Calculated properties

- RhGa2Al6 (P-62m): DFT (PBEsol) average volume per atom 16.2 A^3/atom
- trigonal WSSe (No. 156), ordering with P3m1 symmetry, 20% of pairs unlike: PET-MAD-S 1.6+D3(BJ) (machine-learned potential) average volume per atom 19.1 A^3/atom
- cubic Cr₆IrRh (No. 200): PET-OMat-S (machine-learned potential) average volume per atom 12.5 A^3/atom
- hexagonal KTaSe₂ (No. 194): r2SCAN meta-GGA average volume per atom 22.6 A^3/atom